formula; space group; case; theory; remark; result; lab value
Al3BAs2P2; Cm; -; PBEsol; -; bulk modulus 89 GPa; -
Pd4Au; Immm; neutral palladium-on-gold antisite defect (Pd_Au), supercell of 35 atoms; r2SCAN; -; "mean outward shift of the defect site's first shell of neighbours -0.017 Å; largest shift of a host atom 0.019 Å"; -
Pb5SnS5Te; P3m1; neutral tin-on-lead antisite defect (Sn_Pb) (site 5 of 5), 36-atom host supercell, chemical potentials taken from the elemental phases; HSE06; doubtful: it includes the strain energy of another functional's geometry; formation energy 0.31 eV; -
FeCo2Ni; P4mm; (110)-oriented surface, film thickness 3.5 Å; HISS; doubtful; work function 3.92 eV; -
Zr2O; Pnnm; -; HSE06; -; "density of states within about 0.4 eV of the Fermi level 0.313 states/eV per atom; shear modulus (Hill average) 110.2 GPa; Young's modulus (Hill average) 272.5 GPa; Poisson's ratio (Hill average) 0.236; longitudinal speed of sound in a polycrystal 6.758 km/s; transverse speed of sound in a polycrystal 3.971 km/s"; -
lanthanum stannate (La2Sn2O7); Fd-3m; -; CAM-B3LYP; -; "computed widest gap near the Fermi level 7.505 eV; computed gap between filled and empty levels 7.505 eV"; band gap 4.5 eV (pyrochlore)
SnGeSi; P-3m1; neutral tin-on-silicon antisite defect (Sn_Si), supercell of 24 atoms; r2SCAN; -; density of states within about 0.4 eV of the Fermi level 0.187 states/eV per atom; -
Ti3VSi8; C2; substitutional aluminum on the silicon site (Al_Si) (site 5 of 6), 1-in-24 replacement; SevenNet-0 (machine-learned potential); -; substitution energy 0.38 eV; -